Formula	Space group	Case	measured	Theory	Magnetic moment per atom [μB per atom]
MnGaB(110) surface	#65	11.1 Å film	-	optB88-vdW	0.29
perovskite calcium ruthenium trioxide(001) surface	-	5.3 Å film	-	HSE06	0.40
FePdNi4	#12	-	-	PBEsol+SOC	0.92
CoNi	#164	-	Co0.5Ni0.5 (alloy, fcc, Fm-3m): saturation moment per atom = 1.173 μB (298 K)	PBEsol	1.14